Crystal & Space group & Functional & Remark & Result \\
\hline
InZr2C MAX phase & - & PBEsol & - & magnetization M 0.00 Bohr magnetons per atom \\
NbTaBC & No. 63 & r2SCAN & - & bulk modulus 288 GPa \\
Tl3NbO4 & Pmn21 & HSE06 & - & ΔHf -1.56 eV atom⁻¹ \\
SO2 & Aea2 & evGW0 & - & calculated bandgap 6.88 eV \\
Cu4Al4Si7Se18 & C2 & the study of doping limits (r2SCAN+rVV10, against HSE06's band edges) & - & Fermi-level limit for hole doping, measured upward from the top of the valence band 0.56 eV; n-type doping limit below the CBM 0.66 eV; min(n-type doping limit below CBM, p-type doping limit above VBM) 0.56 eV \\
Ga8In3GdF36 & No. 164 & PBE0 & the magnetic order is undecided & largest atomic magnetic moment 6.83 μB; magnetization 0.11 T \\
Sc2AuAgO4 & No. 57 & r2SCAN+rVV10 & - & ΔHf -2.51 eV atom⁻¹ \\
VCr3MgLiO8 & No. 160 & r2SCAN+U & - & magnetization M 0.00 Bohr magnetons per atom \\
MnCa3N3 & No. 12 & r2SCAN & - & ρ 2.80 g/cm^3; energy relative to the most stable decomposition products 339 meV atom⁻¹; cohesive energy 4.11 eV atom⁻¹ \\
Re3B4(0001) & No. 194 & r2SCAN & - & specific surface energy 2.89 J/m² \\
MgLi8(001) & No. 139 & r2SCAN & - & WF 3.07 eV \\
Sc8Mg4Hf4As15Te & P4mm & r2SCAN & - & magnetization M 0.00 Bohr magnetons per atom \\
EuZn7Ni8C32N32 & No. 23 & HSE06 & - & calculated bandgap 1.75 eV \\
Li3Ag14GaBr18 & P31m & r2SCAN & - & high-frequency dielectric constant ε∞ (r2SCAN) 3.96 \\
AlInNaKF6(110) & No. 216 & band alignment in G0W0 (on r2SCAN's bands) & - & ionisation potential of the most stable crystal face from one-shot GW 7.20 eV; electron affinity χ of the lowest-energy surface from G_0W_0 -0.04 eV \\
omeiite (OsAs2) & - & r2SCANh & - & magnetization M 0.00 Bohr magnetons per atom \\